Simulation summary

| Compound | Symmetry | System | Method | Remark | Result |
|---|---|---|---|---|---|
| HfAuN | #166 | Ag incorporated on the Au sublattice, sublattice concentration 1/8 | HSE06 | - | computed occupied-unoccupied gap 0.036 eV |
| L12 VCo3 | - | Cr incorporated on the vanadium sublattice, sublattice concentration 1/8 | BLYP | doubtful: it includes the strain energy of another functional's geometry | substitution energy 0.88 eV |
| α-Y2NCl3 | - | neutral Cl-site vacancy (3-fold site), 24-atom host supercell, chemical potentials taken from the elemental phases | r2SCAN+rVV10 | - | formation energy E_f 4.78 eV |
| ε-InSe | - | Cd incorporated on the Se sublattice (site 1 of 2), sublattice concentration 1/16 | r2SCAN+D3(BJ) | doubtful | substitution energy 2.82 eV |